DFT results

Task: estimate the DFT-r2SCAN result for tetragonal CuPt$_{5}$Pd$_{4}$ (space group P4/mmm).
Answer: cell volume per atom 14.8 Å^3/atom

Task: estimate the DFT-r2SCAN result for tetragonal YGeSe (space group P4/nmm).
Answer: cell volume per atom 22.6 Å^3/atom

Q: What does DFT-r2SCAN give for HfNi4Rh (space group F-43m)?
A: The cell volume per atom is 12.4 Å^3/atom.

Task: estimate the DFT-r2SCAN result for LiNd4Ge4 (space group Pnma).
Answer: cell volume per atom 25.1 Å^3/atom

Q: What does DFT-r2SCAN give for orthorhombic Sn$_{3}$NiSc (space group Cmmm)?
A: The cell volume per atom is 22.2 Å^3/atom.

Q: What does DFT-r2SCAN give for trigonal In$_{2}$Zn$_{2}$SrBa (space group P$\bar{3}$m1)?
A: The cell volume per atom is 29.0 Å^3/atom.

Q: What does DFT-r2SCAN give for Ti7Pd (space group I4/mmm)?
A: The cell volume per atom is 16.9 Å^3/atom.

Task: estimate the DFT-r2SCAN result for orthorhombic InCu$_{2}$Ca (space group Pnma).
Answer: cell volume per atom 20.3 Å^3/atom

Task: estimate the DFT-r2SCAN result for Ba6CuIn2N (space group C2/m).
Answer: cell volume per atom 39.1 Å^3/atom

Q: What does DFT-r2SCAN give for rhombohedral AcCu$_{3}$Cs$_{2}$F$_{12}$ (space group R$\bar{3}$m)?
A: The cell volume per atom is 15.9 Å^3/atom.

Q: What does DFT-r2SCAN give for monoclinic InPt$_{6}$Rh (space group C2/m)?
A: The cell volume per atom is 15.6 Å^3/atom.

Task: estimate the DFT-r2SCAN result for Sc4Sb3S (space group Cmmm).
Answer: cell volume per atom 23.5 Å^3/atom